{"compound": "non-crystalline InGaZnO₄ formed by cooling at 270 kelvin per picosecond", "system": "O atom (bonded to 1 In and 2 Ga; 3.47 Å from the defect) at an O vacancy holding one H (charge +1; as H on metal; the missing O was bonded to 2 In and 1 Ga; nearest metals Ga at 1.9 Å, In at 2.1 Å, In at 2.5 Å, Ga at 3.5 Å and In at 3.5 Å)", "method": "HSE06 on r2SCAN geometries", "remark": "such values missed their lab check; a learned potential made the glass", "NQCC C_Q for ¹⁷O [MHz]": 5.68}
{"compound": "amorphous In-Ga-Zn oxide (In:Ga:Zn = 5:1:6)", "system": "O atom (bonded to 2 In and 1 Zn; 2.47 Å from the defect) at an O vacancy holding two H (charge +2; as one H on metal and a hydroxyl; the missing O was bonded to 3 In; nearest metals In at 2.0 Å, In at 2.3 Å, In at 2.6 Å, In at 2.9 Å and In at 3.3 Å)", "method": "HSE06 on r2SCAN geometries", "remark": "such values missed their lab check; a learned potential made the glass", "NQCC C_Q for ¹⁷O [MHz]": -5.33}
{"compound": "amorphous phase of In-Ga-Zn-O with 1:3:6 cation stoichiometry", "system": "O atom (bonded to 1 In, 1 Ga and 2 Zn; 2.76 Å from the defect) at an O vacancy holding two H (charge 0; as two H on metals; the missing O was bonded to 1 Ga and 3 Zn; nearest metals Zn at 2.0 Å, Zn at 2.1 Å, Ga at 2.6 Å, Zn at 2.8 Å and Zn at 3.3 Å)", "method": "HSE06 on r2SCAN geometries", "remark": "such values missed their lab check; a learned potential made the glass", "NQCC C_Q for ¹⁷O [MHz]": -2.79}
{"compound": "amorphous In-Ga-Zn oxide (In:Ga:Zn = 1:3:2)", "system": "O atom (bonded to 1 In and 2 Ga; 2.36 Å from the defect) at an O vacancy holding one H (charge +1; as H on metal; the missing O was bonded to 1 In and 3 Ga; nearest metals Ga at 1.6 Å, Ga at 2.3 Å, In at 2.4 Å, Ga at 2.5 Å and Ga at 3.1 Å)", "method": "r2SCAN meta-GGA", "remark": "such values missed their lab check; a learned potential made the glass", "NQCC C_Q for ¹⁷O [MHz]": 5.83, "quadrupole asymmetry parameter η": 0.38}
{"compound": "non-crystalline Ga-Zn oxide of metal composition Ga:Zn = 2:1", "system": "O atom (bonded to 3 Ga and 1 Zn; to 2 Ga and 1 Zn without the defect; 2.65 Å from the defect) at an O vacancy holding one H (charge +1; as H on metal; the missing O was bonded to 2 Ga and 1 Zn; nearest metals Ga at 1.8 Å, Zn at 2.0 Å, Ga at 2.5 Å, Zn at 3.1 Å and Ga at 3.3 Å)", "method": "LAK on r2SCAN geometries", "remark": "such values missed their lab check; a learned potential made the glass", "NQCC C_Q for ¹⁷O [MHz]": 2.89}
{"compound": "amorphous phase of In-Ga-Zn-O with 4:1:1 cation stoichiometry", "system": "O atom (bonded to 4 In; 1.79 Å from the defect) at an O vacancy (charge +2; the missing O was bonded to 2 In and 2 Zn; nearest metals In at 2.0 Å, Zn at 2.4 Å, In at 2.7 Å, Zn at 2.8 Å and In at 3.4 Å)", "method": "LAK on r2SCAN geometries", "remark": "such values missed their lab check; a learned potential made the glass; includes a lasting rearrangement of the glass", "NQCC C_Q for ¹⁷O [MHz]": 3.56}
{"compound": "non-crystalline In₂O₃", "system": "O atom (bonded to 3 In; 2.91 Å from the defect) at an O vacancy (charge +2; the missing O was bonded to 4 In; nearest metals In at 2.2 Å, In at 2.4 Å, In at 2.4 Å, In at 2.7 Å and In at 4.0 Å)", "method": "LAK on r2SCAN geometries", "remark": "such values missed their lab check; a learned potential made the glass", "NQCC C_Q for ¹⁷O [MHz]": 5.90}
{"compound": "non-crystalline In-Zn oxide of metal composition In:Zn = 5:1", "system": "O atom (bonded to 3 In and 1 Zn; 2.79 Å from the defect) at an O vacancy holding two H (charge 0; as two H on metals; the missing O was bonded to 4 In and 1 Zn; nearest metals Zn at 1.7 Å, In at 2.4 Å, In at 2.6 Å, In at 2.7 Å and In at 2.7 Å)", "method": "r2SCAN meta-GGA", "remark": "such values missed their lab check; a learned potential made the glass", "NQCC C_Q for ¹⁷O [MHz]": -1.93, "quadrupole asymmetry parameter η": 0.44}
{"compound": "amorphous Ga-Zn oxide (Ga:Zn = 1:5)", "system": "O atom (bonded to 1 Ga and 2 Zn at 1.81 to 1.93 Å), defect-free, quenched sample 1", "method": "HSE06 on r2SCAN geometries", "remark": "such values missed their lab check; a learned potential made the glass", "NQCC C_Q for ¹⁷O [MHz]": 4.07}
{"compound": "amorphous In-Zn oxide (In:Zn = 1:3)", "system": "O atom (bonded to 2 In and 2 Zn at 1.95 to 2.27 Å), defect-free, quenched sample 1", "method": "LAK on r2SCAN geometries", "remark": "such values missed their lab check; a learned potential made the glass", "NQCC C_Q for ¹⁷O [MHz]": -2.37}
{"compound": "amorphous phase of In-Ga-Zn-O with 3:1:1 cation stoichiometry", "system": "O atom (bonded to 4 In at 2.12 to 2.41 Å), defect-free, quenched sample 2", "method": "r2SCAN meta-GGA", "remark": "such values missed their lab check; a learned potential made the glass", "NQCC C_Q for ¹⁷O [MHz]": 3.24, "quadrupole asymmetry parameter η": 0.36}
{"compound": "amorphous phase of In-Ga-Zn-O with 3:1:2 cation stoichiometry", "system": "O atom (bonded to 1 In, 1 Ga and 2 Zn; 2.85 Å from the defect) at interstitial H (charge -1; as a hydroxyl; nearest metals Zn at 2.3 Å, Ga at 2.4 Å, Zn at 2.7 Å, In at 2.8 Å and Ga at 2.8 Å)", "method": "HSE06 on r2SCAN geometries", "remark": "such values missed their lab check; a learned potential made the glass; it may ionize in a larger cell; metals trap two of the electrons, and in HSE06 such forms are almost never as stable as charge +1; includes a lasting rearrangement of the glass", "NQCC C_Q for ¹⁷O [MHz]": -2.19}
{"compound": "amorphous Ga2O3", "system": "O atom (bonded to 3 Ga; 3.17 Å from the defect) at interstitial H (charge -1; as a hydroxyl; nearest metals Ga at 2.4 Å, Ga at 2.7 Å, Ga at 3.6 Å, Ga at 3.7 Å and Ga at 3.7 Å)", "method": "HSE06 on r2SCAN geometries", "remark": "such values missed their lab check; a learned potential made the glass; metals trap two of the electrons, and in HSE06 such forms are almost never as stable as charge +1", "NQCC C_Q for ¹⁷O [MHz]": 5.63}
{"compound": "amorphous phase of In-Ga-Zn-O with 1:1:4 cation stoichiometry", "system": "O atom (bonded to 1 In and 3 Zn at 1.97 to 2.16 Å), defect-free, quenched sample 3", "method": "r2SCAN meta-GGA", "remark": "such values missed their lab check; a learned potential made the glass", "NQCC C_Q for ¹⁷O [MHz]": 2.20, "quadrupole asymmetry parameter η": 0.66}
{"compound": "amorphous In-Ga-Zn oxide (In:Ga:Zn = 2:1:2)", "system": "O atom (bonded to 1 Ga and 3 Zn; 2.84 Å from the defect) at an O vacancy (charge 0; the missing O was bonded to 1 In, 1 Ga and 2 Zn; nearest metals Zn at 1.6 Å, Ga at 1.8 Å, Zn at 1.8 Å, In at 2.9 Å and Zn at 3.4 Å)", "method": "LAK on r2SCAN geometries", "remark": "such values missed their lab check; a learned potential made the glass", "NQCC C_Q for ¹⁷O [MHz]": -2.81}
{"compound": "amorphous In-Zn oxide (In:Zn = 1:2)", "system": "O atom (neighbours Zn at 2.09 Å (which has 4 O), In at 2.12 Å (5 O), Zn at 2.12 Å (4 O), In at 2.14 Å (6 O); 2.45 Å from the defect) at an O vacancy holding one H (charge +1; as H on metal; the missing O was bonded to 1 In and 2 Zn; nearest metals Zn at 1.9 Å, In at 2.0 Å, Zn at 2.0 Å, In at 3.2 Å and Zn at 3.3 Å)", "method": "r2SCAN meta-GGA", "remark": "such values missed their lab check; a learned potential made the glass", "NQCC C_Q for ¹⁷O [MHz]": 2.01, "quadrupole asymmetry parameter η": 0.81}